Simulation summary

RPBE//rev-vdW-DF2 gives the reaction TaCl5(g) + 5 Al(CH3)3(g) → Ta(s) + 5 Al(CH3)2Cl(g) + 5 CH3(g) (remark: this method missed its lab check, putting depositions too far uphill) a ΔE_elec of reaction of 6.33 eV, a reaction free energy ΔG(T = 200 °C, pi = 1 bar for each gas) of 3.11 eV, a reaction free energy ΔG(T = 300 °C, pi = 1 bar for each gas) of 2.53 eV and a reaction free energy ΔG(T = 400 °C, pi = 1 bar for each gas) of 1.95 eV.
r²SCAN+rVV10 gives HNEtMe adsorbed on Ru(0001), with a quarter layer of O in hcp hollows (2×2) (coverage 0.99 per nm², intact) a shortest bond from adsorbate N to surface Ru of 2.28 Å, a maximum adsorption-induced C–N bond length change of 0.037 Å and a maximum adsorption-induced C–H bond length change of -0.014 Å.
HISS gives V_Si near the Si3N4/Si(001) interface (9.3 Å into the Si from interface 2, at a site bonded to 4 Si, Fermi level at the VBM of Si, against Si) (remark: one site in one model; a nearby site is lower; a lower state of another sort isn't counted; the defect moves or rebonds away from this site; not checked against measurements) an E_f (q = -1) of 5.62 eV.
ωB97M-V//r²SCAN+rVV10 predicts that CO/a-SiO2 (dried surface, strained exposed Si, 1.4 free OH nm⁻²) (coverage 0.69 per nm², reacted: its C on 1 O and 1 Si, inserted into a surface bond, and in the surface 1 Si-O bond opened) (remark: the same calculation in r2SCAN+rVV10 missed its lab check; one small patch, and a learned potential made the glass; the surface is metastable, as it has a lower form; other products may be lower) has an adsorption energy of the reacted state relative to the gas-phase molecule (negative if exothermic) of -0.30 eV.
harmonic transition-state theory on rev-vdW-DF2 predicts that the decomposition of surface-bound Cu(P(CH3)3)(acac) to adsorbed copper mono(acetylacetonate) and adsorbed P(CH3)3 on the copper (111) surface (acac: acetylacetonate) (remark: this method missed its lab check on barriers) has a log10 k_fwd (s⁻¹) at 200 °C of 8.0, a log10 k_fwd (s⁻¹) at 300 °C of 8.7, a log10 k_fwd (s⁻¹) at 400 °C of 9.2, a 300 °C reverse rate constant per site at unit coverages, log10(k/s⁻¹) of 8.3 and a log10 γ at 300 °C, γ = reaction probability per gas-surface collision of 0.0.
transition-state theory on RPBE//r²SCAN+rVV10 gives the reaction SiH2* → SiH* + H* (decomposition of an adsorbed fragment; the group's H moves to a surface Si atom that is two bonds from its site) bridging the two atoms of one dimer (Si and Si) on otherwise clean Si (001)-2×1 surface with +1.5% in-plane lattice strain (2.44 nm² cell) (remark: r2SCAN+rVV10 missed its lab check on barriers; the path was followed in a higher electronic state) a log10 k (k in s⁻¹) at 400 °C of 4.6, a log10 k (k in s⁻¹) at 600 °C of 6.5, a log10 k (k in s⁻¹) at 800 °C of 7.7 and a log10 k (k in s⁻¹) at 1000 °C of 8.5.
LDA gives vacancy-compensated Ga-doped ZrO2 (monoclinic, P21/c) with 6.25% Ga on cation sites and 1.56% vacancies on O sites (clamped to the polar phase's (001) plane at -3% biaxial strain, in its own lowest orientation, one quasi-random Zr30Ga2O63 cell) (remark: not checked against measurements) a shortest cell edge in the pseudocubic setting of 4.857 Å, a bpc (apc ≤ bpc ≤ cpc) of 5.041 Å and a largest of the three pseudocubic cell lengths of 5.369 Å.
r²SCAN+rVV10 predicts that OH-terminated amorphous InGaZnO4 (restructured, HCl uptake of 5.2 molecules nm⁻²) (1.16 nm² cell) (remark: a rebuilt layer, which a real surface needn't reach; one patch of a glass that a learned potential made) has a mean QTAIM (Bader) atomic charge in the starting surface, surface O subsequently bonded to 1 added H of -1.26 e, an avg. Bader partial charge, surface O carrying 1 added H, after modification of -1.27 e, a mean length of the intact back bonds to Ga, In, Zn before the modification (surface O bonded to 1 H of the added atoms) of 1.986 Å and a mean length of the intact back bonds to Ga, In, Zn after the modification (surface O bonded to 1 H of the added atoms) of 2.109 Å.
ωB97M-V//ωB97X-D3(BJ) predicts that Cl⁺ elimination from GaCl2Br⁺ in vacuum to yield GaClBr (remark: not checked against measurements) has a dissociation energy at 0 K of 6.24 eV.
RPBE gives a regular Hf-O bond near the interface of amorphous HfO2 on amorphous SiO2 (2.1 Å into the amorphous HfO2 from interface 1, total charge 0, reaction: among the atoms of Hf-O + NH3, a step that breaks Hf-O, Hf-O, Hf-O, Hf-O, Hf-O, Hf-O, Hf-O and N-H and forms Hf-O, Hf-N, Hf-O and O-H) (remark: one path at one site in one model; an end point may not be fully relaxed; not checked against measurements) an energy of the initial state with respect to the neutral site plus free NH3 of 0.69 eV and a formation energy of the final state from the neutral site and gas-phase NH3 of 3.23 eV.
a mean-field microkinetic model on RPBE//rev-vdW-DF2 (worse than guessing on published processes) gives thermal ALD, film: MoSi2, starting surface: tetragonal MoSi2(112), Si-terminated, pulse sequence: MoOCl4, SiH3Cl (doses: 10 Pa for 2 s then 100 Pa for 10 s, with 5 s purges) (remark: this model missed its lab check; some by-products' volatility is assumed; saturation is unsure, as dense layers rebuild the surface; etching, with solid SiO2 favoured; that may be false, as this functional puts deposition too far uphill; etching may be this functional's error) a net GPC (Mo, 200 °C) of -0.60 atoms/nm² and a net GPC (Si, 200 °C) of -1.2 atoms/nm².
r²SCAN+rVV10 predicts that the reaction Si-H + HF → Si-F + H2 of one molecule with one Si-H bond in non-crystalline SiCN hydrogenated to 21 at.% H (cell formula Si46N32C26H28) (mean over 3 typical bonds) (remark: this method missed its lab check on reaction energies; the glass is a bond-switching model; this glass's gap and easiest reactions may be those of defects) has a ΔE_rxn (vs. free molecule + empty glass, by-product removed to the gas phase, negative = favourable) of -1.53 eV.